Calculated properties

According to BEEF-vdW, a (010)-oriented surface of Ga4InAs5 (Cm) (8.1 Å slab) (remark: doubtful: it includes the strain energy of another functional's geometry) has a surface energy of 0.55 J/m2.
At the HSEsol level, a 2D sheet of SnZrSe4 (P2/c) (layer count 2) shows a computed smallest direct gap of 1.217 eV.
According to hybrid DFT (HSE06), Au4CuGa2 (Pbam) has a computed band gap of 0.00 eV.
According to hybrid DFT (HSE06), neutral Al on the Pt site (Al_Pt) in AlPt2Y (R-3m) (32-atom simulation cell, with respect to the elemental phases) (remark: doubtful: it includes the strain energy of another functional's geometry) has a defect formation energy of 1.14 eV.
According to PBEsol+DMFT, a neutral vacancy on the Mo sublattice (V_Mo) in MoZnN2 (P63mc) (32 atoms per supercell) has a largest lasting moment of a d shell in the paramagnet of 0.066 μB and a largest instantaneous moment of a d shell of 1.657 μB.
According to N12, a (100)-oriented surface of AgYS2 (P2/m) (19.4 Å slab) has an ionization energy of 4.80 eV.
According to DFT (r2SCAN), Ge on the vanadium site (Ge_V) in pyrochlore V2Y2O7 (1-in-8 replacement) has a substitution energy of 2.18 eV.
At the r²SCAN+D3(BJ)-ATM level, a neutral vacancy on the vanadium sublattice (v_V) in VO (P4/nmm) (32 atoms per supercell) (remark: doubtful: the cells may be in different spin or electronic states, so their differences needn't come from the stated change) shows a density of states within about 0.4 eV of the Fermi level of 0.265 states/eV per atom.